DFT results

We ran transition-state theory on optB88-vdW//r2SCAN+rVV10 on the reaction C2F3O2* + H* → CF3COOH at a full inhibitor layer of CF3COOH (bound by CF3COOH + OH* → C2O2F3* + H2O; 4.2 per nm²) on amorphous HfO2 with 6.7 OH per nm² (1.19 nm² cell) (remark: r2SCAN+rVV10 missed its lab check on layers' densities and losses; an upper limit; one patch of a glass that a learned potential made) and found that its Arrhenius activation energy of the forward reaction (250 °C) is 1.49 eV and its log10 of the rate constant of the forward reaction in s⁻¹ (250 °C) is -1.6.
When the reaction C10H23OSi* + H* → C10H24OSi at a full inhibitor layer of (dimethylamino)dimethyl(octyl)silane (bound by SiMe2(nOct)(NMe2) + H* → SiC10H23* + C2H7N; 2.7 per nm²) on amorphous Al2O3 with 7.2 OH per 100 Å² of surface (1.11 nm² supercell) is calculated with transition-state theory on ωB97M-V//r2SCAN+rVV10 (remark: r2SCAN+rVV10 missed its lab check on layers' densities and losses; crowded by its periodic images; one patch of a glass that a learned potential made; the slab has a lower form), the Arrhenius activation energy of the forward reaction (250 °C) is 0.38 eV, the log10 of the rate constant of the forward reaction in s⁻¹ (250 °C) is 9.3 and the log10 of the reverse rate constant in s⁻¹ (250 °C) is 11.4.
When the reaction C7H18NO2Si* + H* → C3H9N + C4H10O2Si* at a full inhibitor layer of (3-aminopropyl)triethoxysilane (bound by APTES + H* → SiC7H18NO2* + C2H6O; 1.4 per nm²) on amorphous SiO2 with 4.1 OH per 100 Å² of surface (1.45 nm² supercell) is calculated with transition-state theory on ωB97M-V//r2SCAN+rVV10 (remark: r2SCAN+rVV10 missed its lab check on layers' densities and losses; a higher saddle may lie on the way; one patch of a glass that a learned potential made; the saddle covers only part of the step; the slab has a lower form), the Arrhenius activation energy of the forward reaction (250 °C) is 2.62 eV, the log10 of the rate constant of the forward reaction in s⁻¹ (250 °C) is -11.2 and the log10 of the reverse rate constant in s⁻¹ (250 °C) is -7.1.